nitratine (nitrate of soda) (R-3c, No. 167), neutral nitrogen self-interstitial, 30-site supercell by r²SCAN -> maximum host-atom displacement 1.000 Å
Zr3TaC4 (R-3m, No. 166), neutral hydrogen in an interstitial position, 32-site supercell by GGA-PBEsol -> maximum host-atom displacement 0.098 Å
Ba3Sr2Ta2Nb2O15 (P3m1, No. 156), neutral niobium self-interstitial, 24-site supercell by GGA-PBEsol -> maximum host-atom displacement 0.413 Å
Al4PN3 (P-43m, No. 215), neutral aluminum self-interstitial, 32-site supercell by GGA-PBEsol -> maximum host-atom displacement 1.282 Å
BiSbSeTe2 (Cm, No. 8), neutral hydrogen in an interstitial position, 30-site supercell by PBE+D3(BJ) -> maximum host-atom displacement 0.282 Å
SiGe (I-4m2, No. 119), neutral copper in an interstitial position, 30-site supercell by GGA-PBE -> maximum host-atom displacement 0.081 Å
zinc monoselenide (P6_422, No. 181), neutral hydrogen in an interstitial position, 24-site supercell by GGA-PBE -> maximum host-atom displacement 1.032 Å
Ge3Si3N8 (R-3m, No. 166), neutral lithium in an interstitial position, 28-site supercell by GGA-PBE -> maximum host-atom displacement 0.262 Å
In3AlO6 (R3, No. 146), neutral hydrogen in an interstitial position, 40-site supercell by GGA-PBEsol -> maximum host-atom displacement 0.248 Å
WMoN2 (P6_3/mmc, No. 194), neutral nitrogen self-interstitial, 32-site supercell by GGA-PBE -> maximum host-atom displacement 0.666 Å
NbWMo2S8 (Pmm2), neutral H interstitial, 24-atom cell by r²SCAN+D3(BJ) -> maximum host-atom displacement 0.042 Å
MnSe (R-3m), neutral N interstitial, 28-atom cell by GGA-PBEsol -> maximum host-atom displacement 0.893 Å
Hf3ZrO8 (Amm2, No. 38), neutral oxygen vacancy (site 5 of 6), 24-site supercell by GGA-PBE -> maximum host-atom displacement 0.087 Å
InGa3Se4 (P3m1, No. 156), neutral indium self-interstitial, 32-atom supercell at -1% (0001) epitaxial strain by PBE+D3(BJ) -> maximum host-atom displacement 0.444 Å
Be (P63/mmc), neutral C interstitial, 36-atom cell by GGA-PBE -> maximum host-atom displacement 0.093 Å
Ga5AlN4P2 (P3m1), neutral N interstitial, 36-atom cell by GGA-PBE -> maximum host-atom displacement 0.553 Å
SrZrNb2O8 (C2), neutral Zr interstitial, 24-atom cell by GGA-PBE -> maximum host-atom displacement 0.310 Å
WIr3O8 (Cmmm, No. 65), neutral hydrogen in an interstitial position, 24-site supercell by GGA-PBE -> maximum host-atom displacement 0.302 Å
tungsten(IV) selenide (P6_3/mmc, No. 194), neutral tungsten self-interstitial, 24-atom supercell at -3% (0001) epitaxial strain by PBE+D3(BJ) -> maximum host-atom displacement 1.020 Å
beta-moly disilicide, neutral lithium in an interstitial position, 27-site supercell by r²SCAN -> maximum host-atom displacement 0.291 Å
Zr2GeSiS2 (P-4m2), neutral Ge interstitial, 24-atom cell by GGA-PBEsol -> maximum host-atom displacement 0.429 Å
M'-yttrium orthotantalate (P2/c, No. 13), neutral oxygen vacancy (3-fold site), 24-site supercell by GGA-PBE -> maximum host-atom displacement 0.210 Å
hexagonal rhenium diboride, neutral oxygen in an interstitial position, 24-site supercell by GGA-PBEsol -> maximum host-atom displacement 0.481 Å
HfZrTi2O8 (I-4, No. 82), neutral zirconium self-interstitial, 24-site supercell by GGA-PBE -> maximum host-atom displacement 0.495 Å
Mg3NF3 (Pm-3m, No. 221), neutral nitrogen self-interstitial, 28-site supercell by GGA-PBEsol -> maximum host-atom displacement 0.657 Å
K5Cl3Br2 (C2/m, No. 12), neutral potassium self-interstitial, 30-site supercell by GGA-PBE -> maximum host-atom displacement 0.665 Å
InGa3B2P6 (P3m1, No. 156), neutral hydrogen in an interstitial position, 36-site supercell by GGA-PBEsol -> maximum host-atom displacement 0.669 Å
tetragonal germanium disulphide (I-42d, No. 122), neutral lithium in an interstitial position, 30-site supercell by GGA-PBEsol -> maximum host-atom displacement 0.161 Å
Ga2BAs3 (P3m1, No. 156), neutral boron self-interstitial, 24-site supercell by r²SCAN -> maximum host-atom displacement 0.736 Å
Na5CoSO2 (P4/mmm, No. 123), neutral oxygen vacancy, 36-site supercell by GGA-PBE -> maximum host-atom displacement 0.108 Å
Mo4S3Te5 (Cm), neutral Te interstitial, 24-atom cell by r²SCAN+rVV10 -> maximum host-atom displacement 2.050 Å
trigonal tellurium, neutral hydrogen in an interstitial position, 27-site supercell by PBE+D3(BJ) -> maximum host-atom displacement 0.444 Å